DFT results

At the B3LYP-D4/C-PCM with no outer waters level, the aqueous [Mg(C₂O₄)(OH)(H₂O)₃]⁻ ion (octahedral, singlet, ligand bound by 2 carboxyl O; ligand, in any protonation state: oxalate) shows a length of the O–H bond to the most positive H atom of 0.970 Å, a zero-point energy of 289.5 kJ mol⁻¹ and a coordination number of magnesium of 6. According to B3LYP-D4/C-PCM with no outer waters, [Fe(C₇H₅O₂)(H₂O)₅]²⁺(aq) (octahedral, sextet, ligand bound by 1 carboxyl O; ligand, in any protonation state: benzoate) has a length of the O–H bond to the most positive H atom of 0.973 Å, a zero-point energy of 600.0 kJ mol⁻¹ and a coordination number of iron of 6. According to B3LYP-D4/C-PCM with no outer waters, [Ti(H₂PO₄)(H₂O)₅]²⁺(aq) (octahedral, doublet, ligand bound by 1 phosphoryl O, protonated at phosphoryl O ×2; ligand, in any protonation state: phosphate) has a length of the O–H bond to the most positive H atom of 0.972 Å, a zero-point energy of 427.1 kJ mol⁻¹ and a coordination number of titanium of 6. According to B3LYP-D4/C-PCM with no outer waters, [Rh(NH₂OH)(H₂O)₅]³⁺(aq) (octahedral, singlet, ligand bound by 1 amine N, protonated at O on N; ligand, in any protonation state: hydroxylamine) has a length of the O–H bond to the most positive H atom of 0.976 Å, a zero-point energy of 458.3 kJ mol⁻¹ and a coordination number of rhodium of 6. At the B3LYP-D4/C-PCM with no outer waters level, Ce(H₂PO₄)₂(H₂O)₆⁺ (aq) (square antiprismatic, doublet, ligand bound by 2 phosphoryl O, protonated at phosphoryl O ×4; ligand, in any protonation state: phosphate) shows a length of the O–H bond to the most positive H atom of 0.973 Å, a zero-point energy of 577.3 kJ mol⁻¹ and a coordination number of cerium of 8. At the B3LYP-D4/C-PCM with no outer waters level, [Ga(C₆H₁₉N₄)(OH)(H₂O)₂]³⁺(aq) (octahedral, singlet, ligand bound by 3 amine N, protonated at amine N; ligand, in any protonation state: triethylenetetramine) shows a length of the O–H bond to the most positive H atom of 0.972 Å, a zero-point energy of 906.9 kJ mol⁻¹ and a coordination number of gallium of 6. According to B3LYP-D4/C-PCM with no outer waters, the aqueous [TiO(H₃SiO₄)₂(OH)₂]²⁻ ion (distorted square pyramidal, singlet, ligand bound by 2 O, protonated at O ×6; ligand, in any protonation state: silicate) has a length of the O–H bond to the most positive H atom of 0.968 Å, a zero-point energy of 324.1 kJ mol⁻¹ and a coordination number of titanium of 5. At the B3LYP-D4/C-PCM with no outer waters level, aqueous [Cu(NH3)2(H2O)4]³⁺ (octahedral, triplet) shows a length of the O–H bond to the most positive H atom of 0.976 Å, a zero-point energy of 474.4 kJ mol⁻¹ and a coordination number of copper of 6. At the B3LYP-D4/C-PCM with no outer waters level, aqueous [Cu(H2PO2)(H2O)2] (distorted T-shaped, singlet, ligand bound by 1 O; ligand, in any protonation state: hypophosphite) shows a length of the O–H bond to the most positive H atom of 0.971 Å, a zero-point energy of 199.9 kJ mol⁻¹ and a coordination number of copper of 3. At the B3LYP-D4/C-PCM with no outer waters level, Co(H₃SiO₄)₂(H₂O)₄⁺ (aq) (octahedral, singlet, ligand bound by 2 O, protonated at O ×6; ligand, in any protonation state: silicate) shows a length of the O–H bond to the most positive H atom of 0.974 Å, a zero-point energy of 529.5 kJ mol⁻¹ and a coordination number of cobalt of 6. At the B3LYP-D4/C-PCM with no outer waters level, [Ce(C₂HO₄)(H₂O)₈]³⁺(aq) (capped square antiprismatic, singlet, ligand bound by 1 carboxyl O, protonated at carboxyl O; ligand, in any protonation state: oxalate) shows a length of the O–H bond to the most positive H atom of 0.979 Å, a zero-point energy of 615.3 kJ mol⁻¹ and a coordination number of cerium of 9. At the B3LYP-D4/C-PCM with no outer waters level, Ce(C₈H₄O₄)(H₂O)₈⁺ (aq) (tricapped trigonal prismatic, doublet, ligand bound by 1 carboxyl O; ligand, in any protonation state: phthalate) shows a length of the O–H bond to the most positive H atom of 0.970 Å, a zero-point energy of 790.1 kJ mol⁻¹ and a coordination number of cerium of 9.